Calculated properties

interstitial O near the a-SiO2/a-InGaZnO4 interface (model 2), 6.3 Å into the amorphous InGaZnO4 from interface 2, bonded to 1 Ga + 1 In + 1 Zn at charge +2, bonded to 1 Ga + 1 In + 1 Zn at charge -2 by DFT (r2SCAN) (remark: one site in one model; shallow levels aren't counted; the defect moves or rebonds away from this site; its depth differs with its charge) → stable charge state at the a-InGaZnO4 VBM 1 e, stable charge state with the Fermi level at the conduction band minimum of a-InGaZnO4 -2 e
C_O with added H near the a-Al2O3/a-InGaZnO4 interface, 3.5 angstroms inside the InGaZnO4 (amorphous) from interface 2 by DFT (r2SCAN) (remark: one site in one model; shallow levels aren't counted; the passivant doesn't stay bonded at the defect; includes a wider rearrangement of the stack) → stable charge state at the a-InGaZnO4 VBM 7 e, stable charge state with the Fermi level at the conduction band minimum of a-InGaZnO4 5 e